First-principles data

We ran LDA on VH₄O₂BrCl (space group Cm, #8) (remark: not the ground state) and found that its net magnetization is 0.33 Bohr magnetons per atom.